Q: What does transition-state theory on r2SCAN+rVV10 give for MoO2Cl2 adsorbed on a full inhibitor layer of acetic acid (bound by AcOH → C2H3O2* + ½ H2; 6.7 per nm²), less one molecule per cell, on clean Cu(111) surface (surface cell area 1.48 nm²) (remark: not checked against measurements; it binds more strongly between the inhibitors; rates may be too high at low temperature; with estimated vibrations)?
A: The Ea(molecular desorption, 400 °C) in the Arrhenius rate law is 0.51 eV, the log10 of the desorption prefactor of the molecularly adsorbed species in s⁻¹ at 400 °C is 16.4, the log10 of the molecular desorption rate constant in s⁻¹ at 250 °C is 11.5 and the log10 of the molecular desorption rate constant in s⁻¹ at 400 °C is 12.6.

Q: What does RPBE//rev-vdW-DF2 give for the CHCHCHCHCHO + O → CHCHCCHCHO + OH reaction with all species adsorbed on Ru(0001)?
A: The activation barrier with respect to the separately adsorbed reactants is 1.49 eV.